* NiPd3Ga4 in R3: DFT (r2SCAN) interband part of Im ε(ω) at a photon energy of 3 eV 14, interband part of Im ε(ω) at a photon energy of 5 eV 8.0
* tetragonal Sc₂InSn in P4/mmm, #123: DFT (r2SCAN) absorption cross section per unit volume of a small sphere in water from 400 to 700 nm 14 μm²/μm³, absorption cross section per unit volume of a small sphere in water from 700 to 1350 nm 6.7 μm²/μm³
* triclinic C₉H₁₀N₂O₅ in P1̄, #2: r2SCAN+rVV10 shear elastic modulus 8.1 GPa, tensile modulus 20.8 GPa, Poisson coefficient 0.28, ρ 1.64 g/cm³, B 13.9 GPa, elastic anisotropy index Aᵁ 4.4
* monoclinic Ba₃Th₂UN₆ in C2/m, #12: DFT (r2SCAN) theoretical band gap E_g 0.00 eV
* monoclinic Pd₈Au₂Ge in C2/m, #12: DFT (r2SCAN) average partial charge on palladium by Bader partitioning -0.04 e, average partial charge on gold by Bader partitioning -0.15 e, average partial charge on germanium by Bader partitioning 0.61 e
* tetragonal Ni₈Te in I4/mmm, #139: DFT (r2SCAN) relative change in magnetic moment per unit volumetric strain, (dM/M)/(dV/V) 2.42, B 187 GPa
* orthorhombic Ba₂MgAl in Cmcm, #63: DFT (r2SCAN) Drude plasma frequency 2.36 eV, square root of the mean-square Fermi velocity 3.49 ×10⁵ m/s, ρλ 33.3 ×10⁻¹⁶ Ω m², lowest plasma frequency ω_p 1.42 eV, largest intraband plasma frequency 2.96 eV, resistivity–mean free path product along the best axis 22.9 ×10⁻¹⁶ Ω m²
* tetragonal ZnRuTeO₆ in P4₂nm, #102: DFT (r2SCAN) compression modulus 206 GPa
* hexagonal Cr₄GaC₂As in P6̄m2, #187: DFT (r2SCAN) real part of the dielectric function at 633 nm 6.4, imaginary part of the dielectric function at 633 nm 26
* orthorhombic Sc₂Ir₃Si₄ in Cmce, #64: DFT (r2SCAN) CIELAB lightness 74, CIELAB a* (+ red, − green) -1, b* coordinate in CIELAB colour space 7, chroma C* 7
* trigonal BaRuIrO₆ in P312, #149: DFT (r2SCAN) average partial charge on barium by Bader partitioning 1.71 e, average partial charge on ruthenium by Bader partitioning 2.09 e, average partial charge on iridium by Bader partitioning 2.04 e, average partial charge on oxygen by Bader partitioning -0.97 e
* monoclinic Cm(NO₃)(SO₄)·3H₂O in P2₁/m, #11: r2SCAN+rVV10 valence-band separation E_v1 − E_v2 within the VBM spin channel 0.01 eV